gas-phase insertion TS for Sn(CH3)4 + GeH2 → Sn(GeH2CH3)(CH3)3, S = 0 pathway | ωB97X-D3(BJ) | breaking tin–carbon bond distance 2.39 Å | MBO(Sn–C) for the breaking bond 0.58 | Sn-Ge distance (forming bond) 2.71 Å | Mayer bond order of the incipient Sn···Ge bond 0.54 | Ge-C distance (forming bond) 2.39 Å | Mayer bond order of the incipient Ge···C bond 0.53
pre-reaction complex of the gas-phase ligand exchange SnH(CH3)3 + AlH3 → SnH2(CH3)2 + AlH2(CH3), spin-zero state | ωB97X-D3(BJ) | interatomic distance R(Sn-C) for the bond cleaved during the reaction 2.12 Å | Sn-C Mayer bond order (bond broken by the reaction) 1.08 | interatomic distance R(Al-H) for the bond cleaved during the reaction 1.60 Å | Al-H Mayer bond order (bond broken by the reaction) 0.89 | Sn–H separation for the bond created by the reaction 2.94 Å | Sn-H Mayer bond order (bond formed by the reaction) 0.05